DFT results

monoclinic Nb2Te3 (space group No. 12); r2SCAN+rVV10; states at Fermi level with spin-orbit coupling: 0.39 per eV per atom
PtAlO4 (space group I41md); r2SCAN meta-GGA; states at Fermi level with spin-orbit coupling: 0.17 per eV per atom; cohesive energy with spin-orbit coupling: 5.05 eV/atom